Computed values

SevenNet-l3i5 (machine-learned potential) run on Ga2NP (P3m1, #156), neutral N vacancy (site 1 of 3), 36-atom cell, from the pure elements finished: formation energy = 1.97 eV
MACE-MPA-0 (machine-learned potential) run on InSc4N5 (R-3m, #166), neutral N vacancy (site 3 of 3), 30-atom cell, from the pure elements finished: formation energy = 3.63 eV